Formula & Space group & System & Method & Remark & p-projected spin magnetization within the atom's PAW sphere [electrons] \\
\hline
monoclinic zirconium oxide & P21/c & (Hf_Zr–O_i) defect complex, charge -1, spin 1/2, about C1 symmetry, nucleus: O with 1 O at 2.04 Å, 1 Hf at 2.08 Å and 2 Zr at 2.15 to 2.21 Å, 2.04 Å from the atom with the most spin & HSE06 & this charge is never the stable one & 0.332 \\
monoclinic hafnium dioxide & P21/c & (N_O–Li_i) defect complex, charge +1, spin 1/2, on the O site with 3 Hf at a mean 2.08 Å, about C1 symmetry, nucleus: O with 3 Hf at 2.05 to 2.14 Å, 2.81 Å from the atom with the most spin & HSE06 & this charge is never the stable one & 0.026 \\
alpha-Al2O3 & R-3c & Ca on Al's site next to Cl on O's site, charge +1, spin 1/2, about C1 symmetry, nucleus: O with 4 Al at 1.84 to 1.98 Å, 2.76 Å from the atom with the most spin & HSE06 & - & 0.021 \\
β-gallia & - & (Zn_Ga–Li_i) defect complex, charge +2, spin 1, on the Ga site with 4 O at a mean 1.84 Å, about Cs symmetry, nucleus: O with 1 Li at 1.89 Å and 2 Ga at 1.89 to 2.02 Å, with the most spin, mean of 2 alike & HSE06 & - & 0.636 \\
wurtzite aluminium nitride & P63mc & (Mg_Al–Y_Al) defect complex, charge 0, spin 1/2, about Cs symmetry, nucleus: N with 3 Al at 1.84 to 1.86 Å and 1 Mg at 1.98 Å, 3.09 Å from the atom with the most spin, mean of 2 alike & HSE06 & - & 0.021 \\